compound & space group & functional & result & measured \\
\hline
AgHg2AlTe4 & I-42m & r2SCAN+rVV10 & density ρ 6.69 g/cm³; formation energy with respect to competing phases 2 meV/atom; energy of cohesion 2.56 eV per atom & - \\
Bi$_2$Sn$_3$Se$_6$ & No. 166 & r2SCAN+rVV10 & density ρ 6.74 g/cm³; formation energy with respect to competing phases 21 meV/atom; energy of cohesion 3.30 eV per atom & Bi2Sn3Se6 (cubic, Fm-3m): density = 6.5578 g/cm³ (calculated from X-ray cell) \\
Th5OsPt4 & I4/m & r2SCAN+rVV10 & density ρ 13.98 g/cm³; energy of cohesion 7.56 eV per atom; electronic DOS g(E$_F$) 0.51 per eV per atom & - \\
Ti$_3$ZnN & No. 221 & r2SCAN meta-GGA & density ρ 5.43 g/cm³; formation energy with respect to competing phases 23 meV/atom; energy of cohesion 5.04 eV per atom; electronic DOS g(E$_F$) 0.61 per eV per atom & - \\
Zr$_3$Sb & No. 82 & r2SCAN+rVV10 & density ρ 7.14 g/cm³; formation energy with respect to competing phases -17 meV/atom; energy of cohesion 5.78 eV per atom; electronic DOS g(E$_F$) 0.60 per eV per atom & - \\
2H-tungsten(IV) selenide & - & r2SCAN+rVV10 & density ρ 9.15 g/cm³; formation energy with respect to competing phases -614 meV/atom; energy of cohesion 5.21 eV per atom & density = 9.2 g/cm³ (hexagonal, 298 K), cohesive energy = 5.13 eV per atom (heats of formation) \\
stannous telluride & No. 62 & r2SCAN+rVV10 & density ρ 6.31 g/cm³; formation energy with respect to competing phases 14 meV/atom; energy of cohesion 3.22 eV per atom & SnTe (Fm-3m): density = 6.15 g/cm³ (solid at the melting point), cohesive energy = 568 kJ/mol, or 2.94 eV per atom (heats of formation) \\
Cu$_{16}$Zn$_7$TiSn$_8$Se$_{24}$S$_8$ & No. 1 & r2SCAN meta-GGA & density ρ 5.37 g/cm³; formation energy with respect to competing phases 42 meV/atom; energy of cohesion 3.43 eV per atom & - \\
RhCu$_2$ & No. 164 & vdW-DF-cx & density ρ 10.29 g/cm³; formation energy with respect to competing phases 45 meV/atom; electronic DOS g(E$_F$) 0.89 per eV per atom & - \\
La$_2$Zn$_7$Ga & No. 115 & r2SCAN meta-GGA & density ρ 6.89 g/cm³; formation energy with respect to competing phases 14 meV/atom; energy of cohesion 2.52 eV per atom; electronic DOS g(E$_F$) 0.53 per eV per atom & - \\
Ti$_4$TaC$_4$ & No. 87 & r2SCAN meta-GGA & density ρ 6.78 g/cm³; formation energy with respect to competing phases 55 meV/atom; energy of cohesion 7.25 eV per atom; electronic DOS g(E$_F$) 0.43 per eV per atom & - \\
ScPt$_8$ & No. 139 & r2SCAN+rVV10 & density ρ 19.36 g/cm³; formation energy with respect to competing phases -16 meV/atom; energy of cohesion 6.43 eV per atom; electronic DOS g(E$_F$) 0.97 per eV per atom & - \\